First-principles data

Compound; Case; Theory; Remark; Energy of the initial state relative to the neutral dangling bond alone, H2 in the gas and a hole at the valence edge of 3C-SiC [eV]; Energy of the final state relative to the neutral dangling bond alone, H2 in the gas and a hole at the valence edge of 3C-SiC [eV]
a Si dangling bond (backed by two C and one O) near the interface of SiO2 on 3C-SiC(001); 0.8 Å into the 3C-SiC from interface 1, total charge +1, reaction: Si-H + H on an anion → bare Si + H2; HSE06; "one path at one site in one model; this method missed its lab check"; -1.91; -1.67